When CdSnSbBi (R3m) (ε_biax = +1.5% in the (0001) plane) is calculated with PBE+SOC, the theoretical energy band gap is 0.00 eV. We ran DFT (PBEsol) on Mn₃Co₃Sn₂ (Amm2) (ε_biax = -3% in the (001) plane) and found that its net spin moment is 1.23 μB per atom. When TiVCN (P3m1) (same cell size and shape as TiNbCN) is calculated with DFT (PBE), the theoretical energy band gap is 0.00 eV. We ran PET-OMAD-S (machine-learned potential) on ordered Si₀.₅Sn₀.₅ (Cm) (ε_biax = -0.75% in the (001) plane) and found that its mean atomic volume is 26.3 Å³/atom. When Hf₂GeSiO₈ (I-4) is calculated with MACE-MPA-0 (machine-learned potential) (remark: without LO-TO splitting), the maximum zone-center phonon frequency (no LO-TO splitting) is 805 1/cm. We ran DFT (PBE) on HfZr₂Se₆ (P-3m1) (remark: doubtful: it includes the strain energy of another functional's geometry) and found that its ΔE_f is -1.01 eV/atom. We ran HSE06@PBE on cristobalite-type BAsO₄ (I-4) and found that its theoretical lowest direct band-gap energy E_dir is 6.704 eV. We ran rSCAN on cubic perovskite SrCoO₃ (ε_biax = -2% in the (001) plane) and found that its density of states within about 0.2 eV of the Fermi energy is 0.587 states/eV per atom, its spin polarization ratio near the Fermi energy is -70.62 %, its largest atomic spin magnetic moment is 2.103 μB, its strain energy E_s is 4.089 meV/atom and its average in-plane normal stress (+ tensile, − compressive) is -4.024 GPa. When unstrained SrCoO3 (cubic perovskite, Pm-3m) is measured, the ordered moment is 2.1 μB (polycrystal, for Co, electrochemical synthesis).